DD-PBE0 on HSE06 geometries predicts that interstitial Li complexed with Hf-site Sc in m-HfO₂ (charge +1, spin 1/2, about C1 symmetry, nucleus: Hf with 7 O at 2.04 to 2.21 Å, 2.21 Å from the atom with the most spin) (remark: the isotropic part lacks core polarization) has a Hf-177 isotropic HFCC of -13.1 MHz and an axial part (A∥ − A_iso)/2 of the ¹⁷⁷Hf hyperfine tensor of -0.52 MHz.
PBEsol on HSE06 geometries predicts that Al on Zr's site next to N on O's site in HfZrO4 in Pc (polar orthorhombic phase, Hf and Zr in alternate (001) planes, charge -1, spin 1/2, on the O site with 1 Hf and 2 Zr at a mean 2.11 Å, about C1 symmetry, nucleus: Hf with 6 O at 2.02 to 2.32 Å and 1 N at 2.22 Å, 2.22 Å from the atom with the most spin) (remark: the isotropic part lacks core polarization) has a Hf-177 isotropic HFCC of -16.9 MHz and an axial part (A∥ − A_iso)/2 of the ¹⁷⁷Hf hyperfine tensor of 0.62 MHz.
HSE06 gives Fe on Hf's site in HfSiO4 in I41/amd (charge 0, spin 3, about C1 symmetry, nucleus: Hf with 8 O at 2.07 to 2.29 Å, 3.83 Å from the atom with the most spin) (remark: hardly checked against measurements for such a metal; the ground state is unsure; the isotropic part lacks core polarization) a Hf-177 isotropic HFCC of -2.90 MHz and an axial part (A∥ − A_iso)/2 of the ¹⁷⁷Hf hyperfine tensor of -0.14 MHz.